First-principles data

| crystal | system | theory | remark | result |
|---|---|---|---|---|
| isolated slab with 5 metal-atom layers built from bulk ferroelectric Pca21 HfO2 in the (111) orientation | polar axis along c, 1 HF adsorbed on each surface per 45 Å² cell | r2SCAN+rVV10 | not checked against measurements | mean bond length of F bound to 1 cation (at the polarization's negative face) 1.95 Å; mean Bader charge of F bound to 1 cation (at the polarization's negative face) -0.72 e; mean cation–O bond length for 2-coordinate O on the negatively polarized surface 1.98 Å; average Bader charge of O bonded to 2 cations at the negative polar face -1.26 e; mean cation–O bond length for 3-coordinate O on the negatively polarized surface 2.12 Å; average Bader charge of O bonded to 3 cations at the negative polar face -1.32 e |
| unsupported 8-cation-layer Hf0.5Zr0.5O2 (-101) slab cleaved from the monoclinic P21/c phase | cations ordered in alternating Hf and Zr planes, 3 HF per surface, in-plane cell area 35 Å² | r2SCAN+rVV10 | not checked against measurements | average bond distance of surface fluorine coordinated by 1 cation 2.00 Å; average atoms-in-molecules (AIM) charge per surface F atom bonded to 1 cation -0.75 e; average bond length of 2-fold coordinated surface F 2.13 Å; average Bader charge of 2-fold coordinated surface F -0.75 e; average bond length of 3-fold coordinated surface O 2.10 Å; average Bader charge of 3-fold coordinated surface O -1.30 e |
| unsupported 2-cation-layer ZrO2 (-111) slab cleaved from the monoclinic P21/c phase | 4 × (O → 2 F) per face per cell, cell area 44 Å² | r2SCAN+rVV10 | not checked against measurements; it may have no barrier to the lower form; only metastable | mean bond length of F bound to 1 cation (at the face with the lower vacuum level) 1.88 Å; mean Bader charge of F bound to 1 cation (at the face with the lower vacuum level) -0.64 e; avg. F bond length (F CN = 2, lower-E_vac side) 2.15 Å; average QTAIM atomic charge of F coordinated to 2 cations at the surface with the lower vacuum level -0.73 e; avg. F bond length (F CN = 3, lower-E_vac side) 2.26 Å; average QTAIM atomic charge of F coordinated to 3 cations at the surface with the lower vacuum level -0.77 e |